{"compound": "reduced-density amorphous InGaZnO4 (ρ = 4.75 g cm⁻³)", "system": "Zn atom (bonded to 4 O; 3.63 Å from the defect) at interstitial H (charge -1; as a hydroxyl; nearest metals Zn at 2.5 Å, Zn at 2.5 Å, Zn at 3.2 Å, Ga at 3.6 Å and In at 3.6 Å)", "method": "HSE06 on r2SCAN geometries", "remark": "such values missed their lab check; a learned potential made the glass; metals trap two of the electrons, and in HSE06 such forms are almost never as stable as charge +1", "quadrupole coupling C_Q of ⁶⁷Zn [MHz]": -15.9}